With r2SCAN+SOC, we obtain for MgYZn2In in F222, #22 a density of states within about 0.4 eV of the Fermi level of 0.431 states/eV per atom. Calculations on Sr4Sc4In3Ga in I4mm, #107 with optB88-vdW yield a density of states within about 0.4 eV of the Fermi level of 0.752 states/eV per atom. Calculations on FePdPt2 in P4/mmm with r2SCAN+SOC yield a density of states within about 0.4 eV of the Fermi level of 0.783 states/eV per atom, a largest spin moment on one atom of 3.501 μB and a largest orbital moment on one atom, in size of 0.072 μB. With GGA-PBEsol, we obtain for Ba4Mg3ZnAl2 in Cm, #8 a density of states within about 0.4 eV of the Fermi level of 0.780 states/eV per atom, a shear modulus (Hill average) of 11.90 GPa, a Young's modulus (Hill average) of 30.47 GPa, a highest zone-centre vibration of the computed cell of 280.1 cm⁻¹, an energy of mixing from Ba2Zn2Al and Ba2Mg2Al in the Immm structure of 8.526 meV/atom and a Poisson's ratio (Hill average) of 0.281. Calculations on ordered CoSn0.25Si1.75 in P-43m, #215 with HSE yield a density of states within about 0.4 eV of the Fermi level of 0.247 states/eV per atom. With GGA-PBEsol, we obtain for LaLuCo2Si2 in Imma (+2.4% uniaxial strain along [100], other dimensions held) a density of states within about 0.4 eV of the Fermi level of 0.732 states/eV per atom, an energy relative to the unstrained cell of 6.740 meV/atom and a uniaxial stress, positive in tension of 4.553 GPa. With AM05, we obtain for TaTi2C3 in P-6m2, #187 a density of states within about 0.4 eV of the Fermi level of 0.516 states/eV per atom. With r²SCAN, we obtain for Hg6S5Se in C2/m, #12 a density of states within about 0.4 eV of the Fermi level of 0.381 states/eV per atom. Calculations on TiV3NiZn in I4/mmm with GGA-PBEsol yield a density of states within about 0.4 eV of the Fermi level of 1.034 states/eV per atom and a highest zone-centre vibration of the computed cell of 333.9 cm⁻¹. With GGA-PBEsol, we obtain for LuScTi4Co6 in I4/mmm, #139 (at 2.5 GPa) a density of states within about 0.4 eV of the Fermi level of 0.940 states/eV per atom, a spin polarisation near the Fermi level of -0.95 % and a largest spin moment on one atom of 0.193 μB. Calculations on In7N3Sb4 in R3 with LDA yield a density of states within about 0.4 eV of the Fermi level of 0.210 states/eV per atom. Calculations on SrAg2Al3 in P6/mmm with r²SCAN yield a density of states within about 0.4 eV of the Fermi level of 0.269 states/eV per atom. Calculations on Ta2V4N3 in C2/m, #12 with vdW-DF3-opt1 yield a density of states within about 0.4 eV of the Fermi level of 0.594 states/eV per atom. With r²SCAN, we obtain for C4Nb7Mo in P3m1, #156 a density of states within about 0.4 eV of the Fermi level of 0.415 states/eV per atom, a highest zone-centre vibration of the computed cell of 642.0 cm⁻¹ and an energy of mixing from CMo2 and CNb2 in the P-3m1 structure of -6.269 meV/atom. Calculations on Y3ScAg4 in Im-3m, #229 with LDA yield a density of states within about 0.4 eV of the Fermi level of 0.891 states/eV per atom. Calculations on La4O in Pm-3m, #221 with LDA (VWN) yield a density of states within about 0.4 eV of the Fermi level of 1.162 states/eV per atom. Calculations on Ti4In in Immm, #71 with optB88-vdW yield a density of states within about 0.4 eV of the Fermi level of 1.366 states/eV per atom. Calculations on Co2ZrSi2 in Fmmm, #69 with SCAN yield a density of states within about 0.4 eV of the Fermi level of 0.472 states/eV per atom. Calculations on TaNb2V2 in Cm with WC yield a density of states within about 0.4 eV of the Fermi level of 1.493 states/eV per atom. With r²SCAN, we obtain for Nb2CrMo3 in R-3m, #166 a density of states within about 0.4 eV of the Fermi level of 1.023 states/eV per atom, a highest zone-centre vibration of the computed cell of 365.8 cm⁻¹ and an energy of mixing from NbCr2 and NbMo2 in the Fd-3m structure of 17.82 meV/atom. Calculations on Pt4Mg3In5 in P-43m, #215 with GGA-PBEsol yield a density of states within about 0.4 eV of the Fermi level of 0.445 states/eV per atom. Calculations on Hf2ZrPd3Zn6 in Imm2, #44 with r²SCAN yield a density of states within about 0.4 eV of the Fermi level of 0.397 states/eV per atom. With PBEsol+SOC, we obtain for Fe3N2 in I4/mmm, #139 (remark: not the ground state) a density of states within about 0.4 eV of the Fermi level of 1.170 states/eV per atom, a largest spin moment on one atom of 2.513 μB and a largest orbital moment on one atom, in size of 0.068 μB. Calculations on Hf2ZrS2Te4 in C2/m, #12 with LDA yield a density of states within about 0.4 eV of the Fermi level of 0.246 states/eV per atom. With GAM, we obtain for La2Ni2ON3 in Fmmm, #69 a density of states within about 0.4 eV of the Fermi level of 0.863 states/eV per atom. Calculations on YCo in P21/m, #11 with MS-B86bl yield a density of states within about 0.4 eV of the Fermi level of 1.120 states/eV per atom. With HSEsol, we obtain for PtAl5 in I4/mcm a density of states within about 0.4 eV of the Fermi level of 0.192 states/eV per atom. Calculations on MnIrPtAu in Pmmm, #47 with PBEsol+SOC yield a density of states within about 0.4 eV of the Fermi level of 0.902 states/eV per atom, a largest spin moment on one atom of 3.616 μB and a largest orbital moment on one atom, in size of 0.097 μB. Calculations on TiMoGeC3 in P3m1 (+1.6% biaxial strain in the (0001) plane) with LAK yield a density of states within about 0.4 eV of the Fermi level of 0.168 states/eV per atom. Calculations on La3Bi6Sb2As in C2/m, #12 with SOGGA11 (remark: doubtful: the cell isn't fully relaxed) yield a density of states within about 0.4 eV of the Fermi level of 0.525 states/eV per atom and an energy of mixing from LaBi2Sb and LaBi2As in the P4/mmm structure of -16.52 meV/atom. With LDA, we obtain for RhSi2 in Fm-3m, #225 a density of states within about 0.4 eV of the Fermi level of 0.322 states/eV per atom. Calculations on YScTe in P4/nmm with r2SCAN+rVV10 yield a density of states within about 0.4 eV of the Fermi level of 0.796 states/eV per atom.